First-principles data

Task: estimate the transition-state theory with Eckart tunneling on ωB97M-V//ωB97X-D3(BJ) result for the gas-phase reaction Al(CH3CH(CH3)O)(CH3)2 + Si(OH)3(Si(OH)3) → Al(CH3CH(CH3)O)(Si(OH)3)(CH3) + Si(OH)3(CH3) (second reactant: a molecular model of an oxygen vacancy, which is an Si-Si bond; surface modeled: silica) (remark: not checked against measurements; the pair has a much lower bound form, so the molecule may stay on the site instead; another of the model's groups binds in the highest saddle, which may lie too low; a lower saddle may exist; overstated, as the saddle lies below the reactants).
Answer: log10 of the reaction probability per collision (100 °C, high-pressure limit) -10.4, log10 of the reaction probability per collision (200 °C, high-pressure limit) -10.3, log10 of the reaction probability per collision (300 °C, high-pressure limit) -10.1 and log10 of the reaction probability per collision (400 °C, high-pressure limit) -10.0

Q: What does transition-state theory with Eckart tunneling on ωB97M-V//ωB97X-D3(BJ) give for the gas-phase abstraction Sc(Me-amd)3 + CH3 → Sc(CH3NC(CH3)NCH2)(Me-amd)2 + CH4 (Me-amd: N,N'-dimethylacetamidinate) (remark: not checked against measurements)?
A: The log10 of the reaction probability per collision (100 °C, high-pressure limit) is -7.6, the log10 of the reaction probability per collision (200 °C, high-pressure limit) is -7.0, the log10 of the reaction probability per collision (300 °C, high-pressure limit) is -6.5 and the log10 of the reaction probability per collision (400 °C, high-pressure limit) is -6.1.

Q: What does transition-state theory with Eckart tunneling on ωB97M-V//ωB97X-D3(BJ) give for the vapor-phase exchange reaction of Hf(CH3O)4 with SiH3N(CH3)2 yielding Hf(N(CH3)2)(CH3O)3 and SiH3OCH3 (remark: not checked against measurements; part of the path wasn't followed, so the barrier may be higher)?
A: The log10 of the reaction probability per collision (100 °C, high-pressure limit) is -9.2, the log10 of the reaction probability per collision (200 °C, high-pressure limit) is -8.4, the log10 of the reaction probability per collision (300 °C, high-pressure limit) is -7.9 and the log10 of the reaction probability per collision (400 °C, high-pressure limit) is -7.5.

Task: estimate the transition-state theory with Eckart tunneling on ωB97M-V//ωB97X-D3(BJ) result for the gas-phase ligand exchange TiCpCl3 + SiH3N(CH3)2 → Ti(N(CH3)2)CpCl2 + SiH3Cl (remark: not checked against measurements).
Answer: log10 of the reaction probability per collision (100 °C, high-pressure limit) -16.2, log10 of the reaction probability per collision (200 °C, high-pressure limit) -14.4, log10 of the reaction probability per collision (300 °C, high-pressure limit) -13.3 and log10 of the reaction probability per collision (400 °C, high-pressure limit) -12.4